Simulation summary

| Compound | Space group | Method | Remark | net magnetic moment μ [μB per atom] |
|---|---|---|---|---|
| CsCd4Sb3 | R-3m | r2SCAN+rVV10 | - | 0.0 |
| hexagonal YAg2 | P6/mmm, #191 | r²SCAN | - | 0.0 |
| tetragonal SrGdVO4 | I4mm, #107 | r²SCAN | the magnetic order is undecided | 0.0 |
| orthorhombic CsCu2IBr2 | Cmcm, #63 | r2SCAN+rVV10 | - | 0.0 |
| Ag2CuAsS4 | Pmn21 | r²SCAN | - | 0.0 |
| tetragonal ReGaSi | P4/nmm, #129 | GGA-PBE | - | 0.0 |
| hexagonal UPt3Be2 | P6/mmm, #191 | GGA-PBE | - | 0.0 |
| trigonal CoOsBe4 | P321, #150 | r²SCAN | - | 0.1 |
| tetragonal PrPd4Zn2 | I4/mmm, #139 | r²SCAN | 4f moments left out | 0.0 |
| orthorhombic Dy2TeS2 | Immm, #71 | r²SCAN | 4f moments left out | 0.0 |
| K4Co3F12 | P4/mmm | r2SCAN+U | - | 0.3 |
| hexagonal LiFeBO3 | P63/m, #176 | r2SCAN+U | - | 0.0 |